formula; symmetry; theory; result
Br₇Cr₃Se; P3m1; HSE06; calculated monolayer band gap 2.62 eV
Bi₂GeSe₄; R3̄m; HSE06; calculated monolayer band gap 1.27 eV
P₂Pb₂Sr; R3̄m; HSE06; calculated monolayer band gap 1.64 eV
GaS; P6̄m2; HSE06; calculated monolayer band gap 3.27 eV
Cr₂F₁₂Mg; P1̄; HSE06; calculated monolayer band gap 2.79 eV
YHIBr; R3m; HSE06; calculated monolayer band gap 4.35 eV
GaSeSi; R3̄m; r²SCAN+rVV10; "calculated monolayer band gap 1.96 eV; calculated Eg,dir (monolayer) 1.98 eV"
I₂SeTeTh; C2/m; HSE06; calculated monolayer band gap 2.39 eV
NiPd₂Se₆; C2/m; HSE06; calculated monolayer band gap 0.81 eV
C₂CuF₆O₆S₂; P1̄; HSE06; calculated monolayer band gap 4.10 eV
BrCl₃PbSn; Cmcm; r²SCAN+rVV10; "calculated monolayer band gap 2.61 eV; calculated Eg,dir (monolayer) 2.64 eV; calculated monolayer band gap with spin-orbit coupling 2.47 eV"
C₁₄H₁₈CuMo₄N₁₀O₁₃; P1̄; r²SCAN+rVV10; "calculated monolayer band gap 1.55 eV; calculated minimum spin-conserving direct band gap of the monolayer 1.56 eV"
PS₄Sc; P1̄; HSE06; calculated monolayer band gap 3.00 eV
Se₂Sn; R3̄m; HSE06; calculated monolayer band gap 1.47 eV
C2H5LiO2; Pbca; HSE06; calculated monolayer band gap 5.53 eV
C₂H₅ClN₆PbS; P2₁/c; r²SCAN+rVV10; "calculated monolayer band gap 3.48 eV; calculated monolayer band gap with spin-orbit coupling 3.15 eV"